Calculated properties

crystal  space group  method  result
rhombohedral LaLi$_6$Sb$_3$  R-3m, no. 166  hybrid DFT (HSE06)  net magnetic moment 0.00 μB/atom
monoclinic ordered SnTe$_{0.2}$S$_{0.8}$  Cc, no. 9  hybrid DFT (HSE06)  calculated least direct gap 1.54 eV